{"formula": "amorphous oxide with a metal composition of In:Ga:Zn = 2:1:1", "case": "O atom (bonded to 2 In and 1 Zn at 1.96 to 2.10 Å), defect-free, quenched sample 2", "xc": "DFT (r2SCAN)", "remark": "such values missed their lab check; a learned potential made the glass", "NQCC C_Q for ¹⁷O [MHz]": 2.86, "quadrupolar asymmetry parameter ηQ": 0.35}
{"formula": "regular B-N bond near the interface of h-BN on monolayer MoS2", "case": "1.8 Å into the h-BN from interface 1, total charge 0, reaction: among the atoms of B-N + H2, a step that breaks H-H and forms B-H and N-H", "xc": "RPBE", "remark": "one path at one site in one model; a more direct path may be much lower; an end point may not be fully relaxed; may include a change elsewhere in the stack; not checked against measurements", "forward barrier height [eV]": 1.68, "reverse energy barrier [eV]": 0.55}
{"formula": "amorphous In-Ga-Zn oxide (In:Ga:Zn = 4:2:3)", "case": "O atom (bonded to 1 In and 2 Zn; 3.44 Å from the defect) at interstitial H (charge -1; as H on metal; nearest metals Ga at 1.8 Å, In at 1.8 Å, Zn at 2.5 Å, In at 2.8 Å and Ga at 2.8 Å)", "xc": "HSE06 on r2SCAN geometries", "remark": "such values missed their lab check; a learned potential made the glass; usually not the lowest form at this charge", "NQCC C_Q for ¹⁷O [MHz]": 4.76}
{"formula": "In2O3(111) (bixbyite phase, hydroxylated, 3.4 μ-OH/nm²) + 0.6 adsorbed HF/nm²", "case": "1.78 nm² cell", "xc": "r2SCAN+rVV10", "number of back bonds broken in the simulation cell": 0.0}